Simulation summary

With r²SCAN+D4, we obtain for CuHgSCl (space group Pmma) a minimum splitting between the top two valence bands near the VBM of 0.00 eV, a mh* along the lightest direction of 0.42 m_0, a highest hole effective mass in any crystal direction of 16.67 m_0, a splitting between the top two valence bands at the VBM of 0.05 eV and a mean conduction-band effective mass parallel to the layers of 0.42 m_0.
With r²SCAN+U, we obtain for α-Fe2O3 (space group R-3c) a minimum splitting between the top two valence bands near the VBM of 0.15 eV, a mh* along the lightest direction of 1.63 m_0, a highest hole effective mass in any crystal direction of 2.34 m_0 and a splitting between the top two valence bands at the VBM of 0.60 eV.
With r²SCAN+D4, we obtain for TaTe4I (space group P-1) a minimum splitting between the top two valence bands near the VBM of 0.22 eV, a mh* along the lightest direction of 0.37 m_0, a highest hole effective mass in any crystal direction of 1.54 m_0, a splitting between the top two valence bands at the VBM of 0.32 eV, a conduction-band effective mass ratio in the layer plane (heaviest to lightest direction) of 5.0 and a lightest in-plane electron effective mass of 0.46 m_0.
Calculations on 3R-silver chromite with r²SCAN+U yield a minimum splitting between the top two valence bands near the VBM of 0.00 eV, a mh* along the lightest direction of 3.20 m_0, a highest hole effective mass in any crystal direction of 12.66 m_0 and a splitting between the top two valence bands at the VBM of 0.29 eV.
Calculations on BiSI (space group Pmmn) with r²SCAN+D4 yield a minimum splitting between the top two valence bands near the VBM of 0.00 eV, a mh* along the lightest direction of 0.22 m_0, a highest hole effective mass in any crystal direction of 3.89 m_0 and a splitting between the top two valence bands at the VBM of 0.35 eV.
With r²SCAN+D4, we obtain for BiZnAsBr2 (space group Pm) a minimum splitting between the top two valence bands near the VBM of 0.05 eV, a mh* along the lightest direction of 0.13 m_0, a splitting between the top two valence bands at the VBM of 0.11 eV and an average in-plane hole effective mass of 0.20 m_0.
With r²SCAN+D4, we obtain for LiSi2As3 (space group Cc) a minimum splitting between the top two valence bands near the VBM of 0.20 eV, a mh* along the lightest direction of 0.16 m_0, a highest hole effective mass in any crystal direction of 2.44 m_0, a splitting between the top two valence bands at the VBM of 0.29 eV, an average effective mass of the heavier carrier of 0.40 m_0 and a contrast between electron and hole directions of 24.7.
Calculations on AgMnIO6 (space group P312) with r²SCAN+U yield a minimum splitting between the top two valence bands near the VBM of 0.36 eV, a mh* along the lightest direction of 0.92 m_0, a highest hole effective mass in any crystal direction of 1.92 m_0 and a splitting between the top two valence bands at the VBM of 0.68 eV.